Formula, Symmetry, Case, Method, Remark, Result
Rh2ZrSi (021) surface, #63, -, r²SCAN, -, E_vac − EF 3.80 eV
Ti3CdC2, #194, -, r²SCAN, -, shear modulus of elasticity 91 GPa; tensile modulus 227 GPa
CrB-type VB, Cmcm, -, G0W0@r²SCAN, -, hot-electron lifetime at 2 eV (G0W0) 8.3 fs; inelastic mean free path of electrons at 2 eV from one-shot GW 2.12 nm; inelastic mean free path of electrons at 5 eV from one-shot GW 0.5 nm; G0W0 hole lifetime at 2 eV 10.2 fs; hole IMFP at 2 eV (G0W0) 2.5 nm
SrIrGa4, Pmma, -, G0W0@r²SCAN, -, hot-electron lifetime at 2 eV (G0W0) 13.7 fs; inelastic mean free path of electrons at 2 eV from one-shot GW 5.9 nm; inelastic mean free path of electrons at 5 eV from one-shot GW 1.3 nm; G0W0 hole lifetime at 2 eV 7.0 fs; hole IMFP at 2 eV (G0W0) 2.0 nm
Ba2Au3Zn, #44, -, r²SCAN+rVV10, -, magnetic moment per atom 0.00 Bohr magnetons per atom
zinc indium telluride, #10, -, r²SCAN+rVV10, -, magnetic moment per atom 0.00 Bohr magnetons per atom
NiIrF6, #148, -, r²SCAN, -, volume 12.0 Å³ per atom
CaCd2Te3, #9, -, strained cells' stresses (r²SCAN+rVV10), -, longitudinal modulus used as AMSET input 46 GPa
BaPd2Al5, #99, -, r²SCAN, -, shear modulus of elasticity 36 GPa; tensile modulus 93 GPa
Sc4SbTe3, #139, -, r²SCAN, -, ρ_calc 5.56 g/cm3; formation energy with respect to competing phases 52 meV/atom; E_coh per atom 4.44 eV atom⁻¹; N(EF) 0.58 per eV per atom
Ge4Te3S, #31, -, the Bethe-Salpeter equation for an X-ray absorption spectrum (on r²SCAN's bands), -, X-ray absorption cross section at the first maximum of the sulfur K edge from the Bethe–Salpeter equation 0.40 Mb
CaBi4O9, #13, -, a fit to the RPA's screening (on r²SCAN's bands), -, screening wavenumber 1.32 Å⁻¹
YMoN2, #2, temperature: 300, Boltzmann equation in r²SCAN, -, "average κL at 300 K (BTE, r2SCAN) 16.24 W/mK; κ_lat along the lowest-conductivity axis (T = 300 K, r²SCAN) 11.71 W/mK; ratio of the largest to the smallest principal lattice thermal conductivity at 300 K calculated with r2SCAN 1.64; r2SCAN average phonon linewidth-to-frequency ratio at 300 K 0.6 %; r2SCAN BTE coherent share of κ_lat at 300 K 1.42 %"
Sr3Ga3Al, #12, -, r²SCAN+rVV10, -, ρ_calc 4.30 g/cm3; formation energy with respect to competing phases 27 meV/atom; E_coh per atom 3.13 eV atom⁻¹; N(EF) 0.49 per eV per atom
LaAgOTe, #129, "temperature: 900, bands: hse06, carriers: holes, doping: 19", r²SCAN's bands fitted to HSE06's (without spin-orbit coupling), -, Eg (HSE06) of the input bands 2.40 eV
NiCu7, #166, -, "r²SCAN, for the best-conducting or the mean polarisation", above a zero of ε1 at 4.70 eV that is too damped to count, energy ħω_pl of the lowest plasma resonance (highest-conductivity or mean polarisation) 10.54 eV
Cu2Al, #139, -, r²SCAN, -, ρ_calc 6.96 g/cm3; formation energy with respect to competing phases 10 meV/atom; E_coh per atom 4.02 eV atom⁻¹; N(EF) 0.22 per eV per atom
SrPd8Cu4 (001) surface, #139, -, r²SCAN, -, surface energy γ 1.53 J m-2
SrBi2O6, #162, -, r²SCAN+rVV10, -, compression modulus 86 GPa
pseudowollastonite-type BaGeO3, C2/c, (11-1) surface, r²SCAN, -, surface energy γ 0.59 J m-2
TiMoS3, #11, -, r²SCAN, -, formation enthalpy -1.23 eV atom⁻¹
Ti4SiN3 (10-12) surface, #194, -, r²SCAN, -, surface energy γ 1.95 J m-2
Ni8GeSi7, #2, -, "r²SCAN, quasi-harmonic to first order", -, "r2SCAN-calculated average linear thermal expansivity at T = 300 K 9.6 ppm/K; mean αL (r²SCAN, 300–1000 K) 10.73 ppm/K; average Grüneisen parameter at 300 K (r2SCAN) 1.63; r2SCAN thermal pressure coefficient at 300 K 4.92 MPa/K"
Cr3AlB4, #47, -, r²SCAN, the magnetic order is undecided, highest magnetic moment on any atom 1.53 μB; net magnetization 0.00 T; absolute value of the spin polarization at EF 0.00 %; energy by which FM order is favored over the best competing order -1 meV per magnetic atom
InV3O8, P1, -, r²SCAN+U, -, compression modulus 139 GPa
La2GdO3 (10-12) surface, #164, -, r²SCAN, -, E_vac − EF 2.34 eV
CuPt-ordered Ga2AsP (01-15) surface, -, -, r²SCAN, may be polar, surface energy γ 1.05 J m-2
LaPtAu2, C2/c, (130) surface, r²SCAN, -, E_vac − EF 4.08 eV
WCrB2, #38, -, r²SCAN, -, calculated electronic band gap 0.00 eV
barium zinc oxysulfide, #63, -, DD-RSH-CAM with spin-orbit coupling, -, calculated Eg^dir − Eg (DD-RSH-CAM) 0.36 eV
SrAg3F6, #65, -, r²SCAN, -, highest magnetic moment on any atom 0.46 μB; net magnetization 0.00 T; energy by which FM order is favored over the best competing order -1 meV per magnetic atom
BaSrMgWO6, #216, -, r²SCAN+rVV10, -, volume 12.8 Å³ per atom